Calculated properties

According to r2SCAN+rVV10 with PBEsol's Born charges and ε∞, TiO2:Al (rutile, 2 Al_Ti + 1 V_O in 16 f.u.) (lowest arrangement found, (100) film at 0% biaxial strain, space group Fmm2, the ideal rutile cell's axes, single domain at 0 K and fixed strain) (remark: this method missed its lab check; functionals give different space groups; the cell is polar, so this may be a frozen ferroelectric's response; r2SCAN+rVV10 missed a lab check of how strain shifts anatase's soft mode; undoped rutile TiO2 comes out much too soft) has a polarization induced by 1 MV/cm (normal to the film, in the softer sense) of 8.22 μC/cm² and an energy density stored at 1 MV/cm (normal to the film, in the softer sense) of 3.95 J/cm³.

At the r2SCAN+rVV10 with PBEsol's Born charges and ε∞ level, rutile TiO2 with 1 Ti replaced by Al and 1 O by F in a supercell of 8 formula units (pseudomorphic (101) film on RuO2, lowest-energy arrangement identified, space group P1, parent rutile axes, single-domain constant-strain response at 0 K) (remark: this method missed its lab check; for one orientation of the dopants; r2SCAN+rVV10 missed a lab check of how strain shifts anatase's soft mode; undoped rutile TiO2 comes out much too soft) shows a polarization induced by 1 MV/cm (normal to the film, in the softer sense) of 8.14 μC/cm² and an energy density stored at 1 MV/cm (normal to the film, in the softer sense) of 4.04 J/cm³.

According to DFT-PBEsol, TiO2 in the rutile structure ((101) film strained 50% of the way to the lattice of WO2, space group P1, the ideal rutile cell's axes, single domain at 0 K and fixed strain) (remark: the same calculation in r2SCAN+rVV10 missed its lab check; the field probably drives it into or near another form; r2SCAN+rVV10 missed a lab check of how strain shifts anatase's soft mode; undoped rutile TiO2 comes out much too soft) has a polarization induced by 1 MV/cm (normal to the film, in the softer sense) of 38.95 μC/cm² and an energy density stored at 1 MV/cm (normal to the film, in the softer sense) of 19.32 J/cm³.

At the DFT (LDA) level, TiO2:Al (rutile, 2 Al_Ti + 1 V_O in 16 f.u.) (lowest arrangement found, (101) film clamped to the lattice of IrO2, space group Cm, the ideal rutile cell's axes, single domain at 0 K and fixed strain) (remark: the same calculation in r2SCAN+rVV10 missed its lab check; the rutile cell can't hold a distortion that may lower it; functionals give different space groups; for one orientation of the dopants; the cell is polar, so this may be a frozen ferroelectric's response; r2SCAN+rVV10 missed a lab check of how strain shifts anatase's soft mode; undoped rutile TiO2 comes out much too soft) shows a polarization induced by 1 MV/cm (normal to the film, in the softer sense) of 14.89 μC/cm² and an energy density stored at 1 MV/cm (normal to the film, in the softer sense) of 6.17 J/cm³.

According to DFT-PBEsol, the perovskite modification of SrTiO3 ((111) film at +3% biaxial strain, space group Cc, pseudocubic axes a ≤ b ≤ c, single domain at 0 K and fixed strain) (remark: the same calculation in r2SCAN+rVV10 missed its lab check; the cell is polar, so this may be a frozen ferroelectric's response; r2SCAN+rVV10 missed a lab check of how strain shifts anatase's soft mode; omits the quantum motion that keeps real SrTiO3 non-polar) has a polarization induced by 1 MV/cm (normal to the film, in the softer sense) of 5.58 μC/cm² and an energy density stored at 1 MV/cm (normal to the film, in the softer sense) of 2.86 J/cm³.

According to DFT (LDA), TiO2 in the rutile structure ((101) film at +2% biaxial strain, space group P1, the ideal rutile cell's axes, single domain at 0 K and fixed strain) (remark: the same calculation in r2SCAN+rVV10 missed its lab check; its symmetry isn't settled; r2SCAN+rVV10 missed a lab check of how strain shifts anatase's soft mode; undoped rutile TiO2 comes out much too soft) has a polarization induced by 1 MV/cm (normal to the film, in the softer sense) of 28.38 μC/cm² and an energy density stored at 1 MV/cm (normal to the film, in the softer sense) of 10.12 J/cm³.

At the r2SCAN+rVV10 with PBEsol's Born charges and ε∞ level, TiO2:Al (rutile, 2 Al_Ti + 1 V_O in 8 f.u.) (lowest-energy configuration found, (110) film under -2% biaxial strain, space group Cm, ideal rutile axes with a ≤ b, single domain at 0 K and constant strain) (remark: this method missed its lab check; r2SCAN+rVV10 missed a lab check of how strain shifts anatase's soft mode; undoped rutile TiO2 comes out much too soft) shows a polarization induced by 1 MV/cm (normal to the film, in the softer sense) of 2.07 μC/cm² and an energy density stored at 1 MV/cm (normal to the film, in the softer sense) of 1.04 J/cm³.